DFT results

formula & space group & case & theory & remark & result \\
\hline
hexagonal As3Rh6SiSr & #187 & neutral native arsenic interstitial, 33-atom simulation cell & rev-vdW-DF2 & - & density of states within about 0.4 eV of the Fermi level 0.462 states/eV per atom \\
tetragonal Au2Cu & #139 & gold-site nickel, 1-in-18 replacement & r²SCAN & doubtful: the cells may differ in a second way, such as a distortion that only some of them made, so their differences needn't come from the stated change & density of states within about 0.4 eV of the Fermi level 0.290 states/eV per atom \\
orthorhombic Ca3Ga2Ge2 & #71 & - & r²SCAN & - & density of states within about 0.4 eV of the Fermi level 0.252 states/eV per atom \\
Hf3Ta2NbC6 & P3m1 & Sc substituting for Ta (site 1 of 2), 1 in 6 & GGA-PBEsol & - & density of states within about 0.4 eV of the Fermi level 0.254 states/eV per atom \\
monoclinic AsIn4N3 & #8 & - & GGA-PBEsol & - & density of states within about 0.4 eV of the Fermi level 0.096 states/eV per atom \\
4Hb-TaS2 & P63/mmc & Na substituting for Ta (site 2 of 2), 1 in 12 & optB88-vdW & - & density of states within about 0.4 eV of the Fermi level 0.491 states/eV per atom \\
tetragonal AgCu5Pd2 & #139 & neutral palladium vacancy defect, 32-atom simulation cell & HSE & - & density of states within about 0.4 eV of the Fermi level 0.232 states/eV per atom \\
orthorhombic Au3Cu13 & #38 & - & TM & - & density of states within about 0.4 eV of the Fermi level 0.297 states/eV per atom \\
monoclinic Co2Fe6Ni3Pd & #10 & neutral antisite nickel on the iron sublattice (next to 2 Co, 4 Fe, 5 Ni and 1 Pd), 24-atom simulation cell & r²SCAN & - & density of states within about 0.4 eV of the Fermi level 0.733 states/eV per atom; spin polarisation near the Fermi level -63.18 %; net spin moment of the cell 43.03 μB; largest spin moment on one atom 2.959 μB \\
hexagonal Hf6InPb & #187 & - & HSE & - & density of states within about 0.4 eV of the Fermi level 0.486 states/eV per atom \\
cubic AgPdSc2 & #225 & neutral palladium vacancy defect, 32-atom simulation cell & optB88-vdW & - & density of states within about 0.4 eV of the Fermi level 0.927 states/eV per atom \\
CaRh2O6 & P-31m & neutral Rh interstitial, 27-atom cell & GGA-PBEsol & - & density of states within about 0.4 eV of the Fermi level 0.687 states/eV per atom; spin polarisation near the Fermi level -2.29 %; net spin moment of the cell 3.278 μB; largest spin moment on one atom 0.421 μB \\
cubic CrFe4Rh & #216 & - & BLYP & doubtful & density of states within about 0.4 eV of the Fermi level 1.023 states/eV per atom; spin polarisation near the Fermi level -0.73 %; largest spin moment on one atom 2.951 μB \\
Ni8AgCu3Sn4 & P4/mmm & - & r²SCAN & - & density of states within about 0.4 eV of the Fermi level 0.538 states/eV per atom \\
hexagonal Mg6Y2Zr & #191 & neutral magnesium vacancy defect, 27-atom simulation cell & DFT-LDA & - & density of states within about 0.4 eV of the Fermi level 0.830 states/eV per atom \\
L12 Co3V & - & vanadium-site chromium, 1-in-8 replacement & GGA-PBEsol & - & density of states within about 0.4 eV of the Fermi level 1.001 states/eV per atom \\
rhombohedral In3Se & #166 & - & r²SCAN+rVV10 & - & density of states within about 0.4 eV of the Fermi level 0.361 states/eV per atom \\
AgZnGa & I4mm & Cd substituting for Zn, 1 in 9 & HISS & - & density of states within about 0.4 eV of the Fermi level 0.206 states/eV per atom \\
rhombohedral Al7Ba3Mg2 & #166 & - & GGA-PBEsol & - & density of states within about 0.4 eV of the Fermi level 0.465 states/eV per atom \\
trigonal Bi2Pd6SbSr3 & #164 & - & HSE & - & density of states within about 0.4 eV of the Fermi level 0.267 states/eV per atom \\
monoclinic Au4Cu & #12 & neutral copper vacancy defect, 30-atom simulation cell & HSE03 & - & density of states within about 0.4 eV of the Fermi level 0.243 states/eV per atom \\
V5Mo3 & P4/mmm & - & r²SCAN & - & density of states within about 0.4 eV of the Fermi level 1.082 states/eV per atom \\
Cu6InO8 & I4/mmm & P substituting for O, 1 in 16 & GGA-PBEsol & - & density of states within about 0.4 eV of the Fermi level 0.410 states/eV per atom \\
tetragonal CoLa8Rh5 & #82 & - & BLYP & - & density of states within about 0.4 eV of the Fermi level 0.625 states/eV per atom \\